Computed values

compound  space group  system  method  result
Zr8FeCoZn2  I4/mmm  -  r2SCAN  volume 19.5 Å3/atom
InGa3P4  P3m1  -1% biaxial strain in the (10-10) plane  GAM  directionally averaged hole effective mass (harmonic mean) 0.367 mₑ
MgNi2Te3  P6322  -0.8% biaxial strain in the (0001) plane  HISS  volume 20.3 Å3/atom
N  P4₂/mnm  2 GPa  HSE06+D3  average electron effective mass 0.98 mₑ